Within binary-encounter-Bethe (BEB) theory on Hartree-Fock orbitals with an ωB97M-V threshold, gaseous Hf(NMe2)2(NEtMe) (name: bis(dimethylamido)(ethylmethylamido)hafnium) (remark: not checked against measurements; Hartree-Fock's electronic state may differ from DFT's) is found to have a rate coefficient for ionization by electron impact (Maxwell–Boltzmann distribution, k_BT_e = 2 eV) of 2.7e-15 m³/s, a rate coefficient for ionization by electron impact (Maxwell–Boltzmann distribution, k_BT_e = 3 eV) of 1.2e-14 m³/s, a rate coefficient for ionization by electron impact (Maxwell–Boltzmann distribution, k_BT_e = 5 eV) of 5.2e-14 m³/s and a rate coefficient for ionization by electron impact (Maxwell–Boltzmann distribution, k_BT_e = 10 eV) of 2.3e-13 m³/s.
the gas-phase reaction Zr(NH2)(OMe)3 → Zr(NH2)(OMe)2 + OMe was studied in a collision-limit estimate on r2SCAN-D4//PBE0-D3(BJ) (remark: not checked against measurements), where its log10(k∞,max/s⁻¹) at 200 °C equals -29.7, its log10(k∞,max/s⁻¹) at 300 °C equals -21.1 and its log10(k∞,max/s⁻¹) at 400 °C equals -15.1.
Within ωB97X-D3(BJ), gaseous HfCp2(OH)⁻ (singlet, anion of: bis(cyclopentadienyl)(hydroxo)hafnium) (remark: more diffuse functions might bind the anion more; the ion is at best metastable) is found to have a Hirshfeld charge on Hf of 0.30 e, a least positive Hirshfeld charge on one cyclopentadienyl ligand of -0.51 e, a most positive Hirshfeld charge on one cyclopentadienyl ligand of -0.47 e and a Hirshfeld charge on the OH ligand of -0.32 e.
Within LAK + Boltzmann transport with a constant relaxation time, Zr<sub>3</sub>Cu<sub>4</sub>Si<sub>4</sub> in #71 (relaxed using the r2SCAN functional, a the shortest axis and c the longest) (remark: the same calculation in r2SCAN missed its lab check on Hall coefficients for a constant mean free path) is found to have an ordinary R<sub>H</sub> at 295 K (H ∥ a, low-field limit, negative if electron-like) of -0.438 ×10⁻¹⁰ m³/C, a weak-field ordinary Hall coefficient at 295 K with the magnetic field along the b axis of 4.09 ×10⁻¹⁰ m³/C, a low-field ordinary R<sub>H</sub> (295 K, H ∥ c) of 7.93 ×10⁻¹⁰ m³/C and an orientationally averaged weak-field ordinary Hall coefficient at 295 K of 3.86 ×10⁻¹⁰ m³/C.
Within r2SCAN+rVV10, EtOH adsorbed on amorphous SiO2 with 2.1 OSiMe3 and 2.1 OH per nm² (molecularly adsorbed at 0.69 per nm²) (remark: distant slab atoms move, so it may depend on the cell's size; one small patch, and a learned potential made the glass; the surface is metastable, as it has a lower form) is found to have an E<sub>def</sub>,surf of 0.19 eV, an adsorbate deformation energy of 0.02 eV, an adsorbate-surface interaction energy relative to the deformed fragments of -1.03 eV and a nonlocal dispersion contribution to the adsorption energy of -0.26 eV.
the gas-phase dissociative ionization e⁻ + ZnEtPh → ZnPh⁺ + C2H5 + 2 e⁻ was studied in r2SCAN-D4//ωB97X-D3(BJ) (remark: not checked against measurements), where its 0 K thermochemical limit for the reaction equals 9.81 eV.
Within ωB97M-V//r2SCAN+rVV10, the reaction C3H8(g) → CH(CH3)2* + H* (dissociative adsorption; CH(CH3)2 goes to the Si atom and H to the C atom) at two bonded surface atoms (bare Si and bare C) on otherwise hydrogen-covered 4H-SiC(11-20) (surface cell area 1.07 nm²) (remark: not checked against measurements) is found to have a reactant adsorption energy (negative if bound) of -0.49 eV and an E(product) − E(separated reactants) of -2.56 eV.
HCl on the bare In<sub>0.5</sub>Ga<sub>0.5</sub>As(110) surface (coverage 0.69 per nm², reacted: split into Cl (on In) and H (on As), 1 Cl-H bond opened) was studied in r2SCAN+rVV10 (remark: this method missed its lab check; the alloy is an ordered stand-in; other products may be lower), where its reactive adsorption energy relative to the gas-phase molecule (negative = exothermic) equals -1.16 eV.
NaCl-type AlN with 4.17% Mg and 4.17% Ti substitution on the cation sublattice (zero pressure, one Al<sub>44</sub>Mg<sub>2</sub>Ti<sub>2</sub>N<sub>48</sub> SQS) was studied in DFT (PBEsol) (remark: the same calculation in r2SCAN+rVV10 missed its lab check), where its relative energy with respect to the wurtzite phase equals 167.4 meV per formula unit.
Within ωB97X-D3(BJ), the reactant complex of the gas-phase ligand exchange GaF3 + SiH2Cl2 → GaHF2 + SiHCl2F (singlet) is found to have a S<sub>rel</sub> (298 K, 1 bar, separated reactants as zero) of -145.3 J/(mol K), a d(Ga–Cl) of the additional bond between the reactants of 2.42 angstrom, an order of the additional gallium-chlorine bond between the two reacting species from Mayer analysis of 0.41 and a Σq_Hirshfeld (atoms of reactant 1) of -0.23 e.
Ni substituting for Si at the (011) twin boundary in MnP-type NiSi (one antisite atom per 0.66 nm²) was studied in DFT (PBEsol) (remark: not checked against measurements), where its segregation energy at the most stable site, relative to a substitutional site in bulk NiSi (negative = favorable segregation) equals 0.09 eV.
the second transition state in the aqueous cleavage of the Ge-O bond of Ge(OH)3-OSiH3 (a cluster model of SiGe's oxide) by HO2⁻ (keeping its O-O bond) (3 further explicit waters, etchant at 1 mol/L, associative path; at this point: Ge-O breaks) was studied in B3LYP-D4/C-PCM, where its Ge–O distance to the leaving group equals 2.597 angstrom and its magnitude of the imaginary frequency ν‡ equals 82 cm^-1.
Within ωB97M-V//ωB97X-D3(BJ), gaseous RhF4 (name: rhodium tetrafluoride) is found to have an energy of the optimised anion relative to the vertically formed anion of -0.32 eV.
the reaction Ru(cod)(CO)3(g) + 8 HCOOH(g) → Ru(s) + 19 CO(g) + 14 H2(g) (cod: 1,5-cyclooctadiene) was studied in r2SCAN+rVV10//rev-vdW-DF2 (remark: this method missed its lab check, putting depositions too far uphill), where its E<sub>elec</sub>(products) − E<sub>elec</sub>(reactants) equals 24.66 eV, its reaction free energy at 200 °C with each gas at 1 bar equals 4.75 eV, its reaction free energy at 300 °C with each gas at 1 bar equals 1.40 eV and its reaction free energy at 400 °C with each gas at 1 bar equals -1.97 eV.
the wet-etch step in which HCl in water breaks the In-Sb bond of the InSb cluster model InCl<sub>2</sub>(H<sub>2</sub>O)-SbH<sub>2</sub> (3 more waters included explicitly, 1 mol dm⁻³ etchant with its components already associated, metal first takes up the new ligand) was studied in ωB97M-V/C-PCM//B3LYP-D4 (remark: this method missed its lab check; in ωB97M-V/SMD it lies below a neighboring minimum, so is no barrier from that side; includes the metal's uptake of water; the metal may hold too few waters), where its Gibbs free energy of TS3 (In-Sb bond cleavage) relative to the separated reactants at 25 °C equals 1.2 kJ/mol.
Within HSE06-D3(BJ)//r2SCAN+rVV10, the reaction OH* + aniline → NHPh* + H2O on a-Si<sub>2</sub>N<sub>2</sub>O with mixed termination (1.7 NH<sub>2</sub> + 3.4 OH + 3.4 NH per nm²) (1.18 nm² surface unit cell) (remark: r2SCAN+rVV10 missed its lab check on barriers; its edge-sharing tetrahedra may be unusually reactive; one patch of a glass that a learned potential made; the slab has a lower form) is found to have an energy barrier with respect to the adsorbed state of 1.76 eV and a transition-state energy referenced to the reactants at infinite separation of 0.86 eV.
the aq. reaction producing H<sub>2</sub>O + Si(OH)(SiH<sub>3</sub>)(OSiH<sub>3</sub>)<sub>2</sub> from H<sub>2</sub>O<sub>2</sub> + SiH(SiH<sub>3</sub>)(OSiH<sub>3</sub>)<sub>2</sub> (in pure water, 1 M undissociated molecules, continuum solvation only) was studied in ωB97M-V/C-PCM//B3LYP-D4 (remark: checked against only a few measurements), where its Gibbs free energy change for the reaction at 25 °C equals -446.5 kJ/mol.
A Cl atom (in ClMoO2; bonded to Mo, and to Al of the surface) of reacted MoO2Cl2 (split into ClMoO2 (on Al and N) and Cl (on Al)) on bare AlN (10-10) substrate (coverage = 1.08/nm2) was studied in HSE06 ΔSCF on r2SCAN+rVV10 geometries (remark: not checked against measurements; other products may be lower), where its Cl 2p3/2 binding energy shift relative to Cl bonded to Mo in gas-phase MoO<sub>2</sub>Cl<sub>2</sub> equals -3.00 eV.
h-BN-like AlN with 4.17% Cr substitution on the cation sublattice, layers constrained to be planar (zero pressure, one Al<sub>46</sub>Cr<sub>2</sub>N<sub>48</sub> SQS) was studied in DFT (PBEsol) (remark: not checked against measurements), where its relative energy with respect to the wurtzite phase equals 149.1 meV per formula unit.
Within r2SCAN meta-GGA, an O atom (bonded to 3 In and 1 Zn; 3.39 Å from the defect) at an O vacancy holding one H (charge -1; as H on metal; the missing O was bonded to 3 In and 1 Zn; nearest metals In at 1.9 Å, In at 2.2 Å, In at 2.2 Å, In at 2.4 Å and Zn at 2.9 Å) in a-InGaZnO (In:Ga:Zn = 4:2:3) (remark: not checked against measurements; a learned potential made the glass; it may ionize in a larger cell; metals trap two of the electrons, and in HSE06 such forms are almost never as stable as charge +1; without the cell's charged background, about 0.2 eV higher per unit of positive charge; with the core hole its sign may differ) is found to have an initial-state O 1s core-level binding energy shift relative to the O average in the defect-free film of 0.23 eV and an initial-state chemical shift of the O 1s XPS binding energy from the same atom's defect-free value of 0.15 eV.
vacancy-compensated Ba-doped ZrO<sub>2</sub> (monoclinic, P21/c) with 3.12% Ba on cation sites and 1.56% vacancies on O sites (coherent with the (001) plane of the polar phase at -2% biaxial strain, in its own most stable orientation, one SQS supercell (Zr<sub>31</sub>BaO<sub>63</sub>)) was studied in DFT (PBEsol) (remark: not checked against measurements), where its energy difference from the polar Pca2_1 film, E − E<sub>film</sub>(Pca2_1) equals -26.8 meV per formula unit.
Within ωB97M-V//r2SCAN+rVV10, the reaction N-H* + HfCl4 → N-HfCl3* + HCl at a full inhibitor layer of trichloro(propyl)silane (bound by Si(nPr)Cl3 + H* → SiC3H7Cl2* + HCl; 2.6 per nm²), less one molecule per cell, on amorphous Si<sub>3</sub>N<sub>4</sub> film surface with NH<sub>2</sub> and NH site densities of 4.3 and 4.3 nm⁻², respectively (1.16 nm² surface unit cell) (remark: not checked against measurements; its edge-sharing tetrahedra may be unusually reactive; one patch of a glass that a learned potential made; the slab has a lower form) is found to have an overall reaction energy, separated reactants to separated products of 0.69 eV.
a two-Si-backed N dangling-bond trap near the Si<sub>3</sub>N<sub>4</sub>-on-Si(001) interface (1.6 Å into the amorphous Si3N4 from interface 1, total charge +1, reaction: N-H + H in a bond of the channel → bare N + H2) was studied in HISS (remark: one path at one site in one model; not checked against measurements), where its E<sub>a</sub>,fwd equals 2.75 eV.
Within r2SCAN+rVV10, Ag_4/ML-WS<sub>2</sub> (ML = monolayer) (most stable cluster geometry obtained, surface reaction not included) (remark: this method missed its lab check) is found to have a binding energy per atom relative to isolated adatoms (positive = bound) of 0.95 eV, a detachment energy of one atom to an isolated adatom of 1.47 eV, an E/atom above the bulk metal of 1.52 eV, a mean adsorption energy per atom relative to free atoms (positive = exothermic) of 1.66 eV and a fragmentation energy into adsorbed clusters of 2 and 2 atoms of 1.44 eV.